DFT results

rev-vdW-DF2 gives AgC$_4$N$_3$ (Ima2) a mean atomic volume of 15 Å3/atom.
PET-MAD-S 1.6 (machine-learned potential) gives the silver germanide Ag$_3$Ge (P6$_3$/mmc) a mean atomic volume of 17 Å3/atom.
HSE06 predicts that the Ca-Pt-Au-Al compound CaPtAuAl$_2$ (Fmm2) has a mean atomic volume of 20 Å3/atom.
r²SCAN gives the La-Pt-Pd compound La$_4$PtPd$_3$ (Pmm2) a mean atomic volume of 26 Å3/atom.
bond-order (force field) predicts that Cd$_3$TeSe$_2$ (C2) (remark: doubtful: it relaxed to a cell whose proportions differ from the given one's by over 8%) has a mean atomic volume of 26 Å3/atom.
r²SCAN+SOC predicts that the tantalum niobium carbide TaNb$_2$C$_2$ (R$\bar{3}$m) has a mean atomic volume of 13 Å3/atom.
PBEsol predicts that CoPt4Cu5 (P-1) has a mean atomic volume of 13 Å3/atom.
Stillinger-Weber (force field) gives the cadmium mercury zinc selenide CdHgZn$_6$Se$_8$ (Cm) a mean atomic volume of 24 Å3/atom.